Simulation summary

Within r2SCAN on HSE06 geometries, Ti incorporated on the B sublattice (Ti<sub>B</sub>) in zinc blende boron nitride (charge 0, spin 1/2, about D2d symmetry, nucleus: B with 4 N at 1.56 to 1.57 Å, 3.61 Å from the atom with the most spin, mean of 4 alike) (remark: in a test radical the isotropic part was over 25% off the all-electron value) is found to have an isotropic component of the boron-11 hyperfine interaction of 0.21 MHz and a ¹¹B anisotropic hyperfine constant b (A∥ = a + 2b) of 0.59 MHz.